Computed values

DFT (r2SCAN) gives SiS2 (silicon(IV) sulfide) [I2_12_12_1, orthorhombic] a bulk/shear modulus ratio of 1.60, a speed of longitudinal sound waves of 5.27 km s⁻¹, a transverse wave speed cT of 3.08 km s⁻¹, a Debye velocity of 3.41 km s⁻¹, a Debye temperature (ΘD) of 365 K and an amorphous limit of the lattice thermal conductivity of 0.82 W m-1 K-1. DFT (r2SCAN) predicts that ordered BaMg1.5Zn0.5 [R-3m, rhombohedral] (remark: metallic, and in good metals electrons carry most of the heat) has a bulk/shear modulus ratio of 2.18, a speed of longitudinal sound waves of 3.29 km s⁻¹, a transverse wave speed cT of 1.76 km s⁻¹, a Debye velocity of 1.96 km s⁻¹, a Debye temperature (ΘD) of 185 K and an amorphous limit of the lattice thermal conductivity of 0.38 W m-1 K-1. r²SCAN+U predicts that As4Ba3Ni6O24V2 [P1, triclinic] has a bulk/shear modulus ratio of 1.58, a speed of longitudinal sound waves of 5.05 km s⁻¹, a transverse wave speed cT of 2.96 km s⁻¹, a Debye velocity of 3.28 km s⁻¹, a Debye temperature (ΘD) of 417 K and an amorphous limit of the lattice thermal conductivity of 1.1 W m-1 K-1. DFT (r2SCAN) predicts that GaSi3C3N [Pm] has a bulk/shear modulus ratio of 1.25, a speed of longitudinal sound waves of 10.6 km s⁻¹, a transverse wave speed cT of 6.62 km s⁻¹, a Debye velocity of 7.30 km s⁻¹, a Debye temperature (ΘD) of 991 K and an amorphous limit of the lattice thermal conductivity of 2.8 W m-1 K-1. DFT (r2SCAN) predicts that CSc2Si2Y2 [I4/mmm, tetragonal] (remark: metallic, and in good metals electrons carry most of the heat) has a bulk/shear modulus ratio of 1.32, a speed of longitudinal sound waves of 6.95 km s⁻¹, a transverse wave speed cT of 4.27 km s⁻¹, a Debye velocity of 4.71 km s⁻¹, a Debye temperature (ΘD) of 512 K and an amorphous limit of the lattice thermal conductivity of 1.1 W m-1 K-1. r²SCAN+rVV10 gives LaAsTe [Pnma] a bulk/shear modulus ratio of 1.64, a speed of longitudinal sound waves of 4.17 km s⁻¹, a transverse wave speed cT of 2.41 km s⁻¹, a Debye velocity of 2.68 km s⁻¹, a Debye temperature (ΘD) of 261 K and an amorphous limit of the lattice thermal conductivity of 0.54 W m-1 K-1. DFT (r2SCAN) gives WMnFeGa [F-43m] a bulk/shear modulus ratio of 1.81, a speed of longitudinal sound waves of 5.09 km s⁻¹, a transverse wave speed cT of 2.87 km s⁻¹, a Debye velocity of 3.19 km s⁻¹, a Debye temperature (ΘD) of 402 K and an amorphous limit of the lattice thermal conductivity of 1.1 W m-1 K-1. DFT (r2SCAN) gives hexagonal calcium monoaluminate a bulk/shear modulus ratio of 1.83, a speed of longitudinal sound waves of 7.06 km s⁻¹, a transverse wave speed cT of 3.97 km s⁻¹, a Debye velocity of 4.42 km s⁻¹, a Debye temperature (ΘD) of 563 K and an amorphous limit of the lattice thermal conductivity of 1.5 W m-1 K-1. DFT (r2SCAN) gives intermetallic RuRhPd [P4/nmm, tetragonal] (remark: metallic, and in good metals electrons carry most of the heat) a bulk/shear modulus ratio of 2.00, a speed of longitudinal sound waves of 5.89 km s⁻¹, a transverse wave speed cT of 3.23 km s⁻¹, a Debye velocity of 3.60 km s⁻¹, a Debye temperature (ΘD) of 444 K and an amorphous limit of the lattice thermal conductivity of 1.2 W m-1 K-1. DFT (r2SCAN) predicts that intermetallic Ba2In2Al [C2/m, monoclinic] (remark: metallic, and in good metals electrons carry most of the heat) has a bulk/shear modulus ratio of 1.91, a speed of longitudinal sound waves of 3.13 km s⁻¹, a transverse wave speed cT of 1.74 km s⁻¹, a Debye velocity of 1.94 km s⁻¹, a Debye temperature (ΘD) of 176 K and an amorphous limit of the lattice thermal conductivity of 0.34 W m-1 K-1. DFT (r2SCAN) gives Mg2GaCrN4 (magnesium gallium chromium nitride) [Pmn2_1, orthorhombic] a bulk/shear modulus ratio of 2.23, a speed of longitudinal sound waves of 7.89 km s⁻¹, a transverse wave speed cT of 4.18 km s⁻¹, a Debye velocity of 4.67 km s⁻¹, a Debye temperature (ΘD) of 611 K and an amorphous limit of the lattice thermal conductivity of 1.7 W m-1 K-1. DFT (r2SCAN) gives Y2CuGa5 [I4mm] (remark: metallic, and in good metals electrons carry most of the heat) a bulk/shear modulus ratio of 1.44, a speed of longitudinal sound waves of 4.49 km s⁻¹, a transverse wave speed cT of 2.69 km s⁻¹, a Debye velocity of 2.98 km s⁻¹, a Debye temperature (ΘD) of 332 K and an amorphous limit of the lattice thermal conductivity of 0.77 W m-1 K-1. DFT (r2SCAN) predicts that intermetallic Ca2Zn3Ga4Al [P-4m2, tetragonal] (remark: metallic, and in good metals electrons carry most of the heat) has a bulk/shear modulus ratio of 1.56, a speed of longitudinal sound waves of 4.93 km s⁻¹, a transverse wave speed cT of 2.90 km s⁻¹, a Debye velocity of 3.21 km s⁻¹, a Debye temperature (ΘD) of 359 K and an amorphous limit of the lattice thermal conductivity of 0.84 W m-1 K-1. DFT (r2SCAN) predicts that Rb2O2H2SeCl4 [Cmc21] has a bulk/shear modulus ratio of 1.87, a speed of longitudinal sound waves of 3.00 km s⁻¹, a transverse wave speed cT of 1.68 km s⁻¹, a Debye velocity of 1.87 km s⁻¹, a Debye temperature (ΘD) of 199 K and an amorphous limit of the lattice thermal conductivity of 0.45 W m-1 K-1. r²SCAN+rVV10 predicts that CaAl4Se7 (calcium aluminum selenide) [Pmn2_1, orthorhombic] has a bulk/shear modulus ratio of 1.49, a speed of longitudinal sound waves of 3.46 km s⁻¹, a transverse wave speed cT of 2.06 km s⁻¹, a Debye velocity of 2.28 km s⁻¹, a Debye temperature (ΘD) of 227 K and an amorphous limit of the lattice thermal conductivity of 0.47 W m-1 K-1. DFT (r2SCAN) gives Y2TiIr4Si3 (yttrium titanium iridium silicide) [P-4m2, tetragonal] (remark: metallic, and in good metals electrons carry most of the heat) a bulk/shear modulus ratio of 2.80, a speed of longitudinal sound waves of 5.11 km s⁻¹, a transverse wave speed cT of 2.51 km s⁻¹, a Debye velocity of 2.82 km s⁻¹, a Debye temperature (ΘD) of 326 K and an amorphous limit of the lattice thermal conductivity of 0.85 W m-1 K-1.